formula  space group  system  functional  result
K2TlTaSe4  I-42m  on the lattice of Rb2TlTaSe4  r2SCAN meta-GGA  lowest optical phonon frequency at Γ (imaginary shown as negative) 32.61 cm^-1; direction-averaged optical dielectric constant 4.546; n<sub>∞</sub> (orientational average) 2.132; birefringence (n<sub>e</sub> − n<sub>o</sub>) 0.348
stannite Cu<sub>2</sub>HgSiTe<sub>4</sub>  I-42m  -  GGA-PBEsol  G<sub>H</sub> 22.49 GPa; isotropic Young's modulus in the Voigt–Reuss–Hill (VRH) scheme 59.54 GPa; stiffness matrix element C11 75.94 GPa; stiffness matrix element C12 46.22 GPa; stiffness matrix element C13 47.35 GPa; stiffness matrix element C33 72.62 GPa
AgCuTl<sub>2</sub>S<sub>4</sub>  I-42m  under biaxial strain of +2.4% in the (001) plane  PET-MAD-S 1.6 (machine-learned potential)  strain energy per atom 4.049 meV/atom; mean biaxial stress (tension positive) 1.135 GPa
TiSiO<sub>4</sub>  F-43m  -  SevenNet-l3i5 (machine-learned potential)  cell volume per atom 21.0 Å³ per atom